DFT results

Calculations on a (1 1 0)-oriented surface of ordered Mg0.5Zn0.5Sc (Fm-3m) (7.3 Å film) with BLYP yield a DOS within ~0.2 eV of E_F of 1.366 states/eV per atom.